Calculated properties

Q: What does SG4 give for tetragonal W2IrRhNi8 [P-4m2] (remark: doubtful: it includes the strain energy of another functional's geometry)?
A: The mixing energy relative to WRhNi4 and WIrNi4 in the F-43m structure is 0.487 meV per atom.